Q: What does r2SCAN+rVV10 give for an orthorhombic (Pca2_1) Hf0.5Zr0.5O2(001) ferroelectric capacitor with Mo(110) electrodes at zero bias (8 cation planes thick, ordered alloy, bcc Mo strained to fit the film, abrupt single-domain model, polarization counted from cubic fluorite, with Al in place of all the outermost cations and 1/2 O removed for each outermost cation at its top interface, polarized toward the top interface, at the interface that the polarization points away from) (remark: not checked against measurements)?
A: The areal density of O(film)–Mo(electrode) contacts is 18.9 per nm², the minimum d(O–Mo) across the interface (film O, electrode Mo) is 2.07 Å, the ⟨d⟩ of O(film)–Mo(electrode) contacts is 2.19 Å, the areal density of Zr(film)–Mo(electrode) contacts is 13.9 per nm², the minimum d(Zr–Mo) across the interface (film Zr, electrode Mo) is 2.93 Å and the ⟨d⟩ of Zr(film)–Mo(electrode) contacts is 3.39 Å.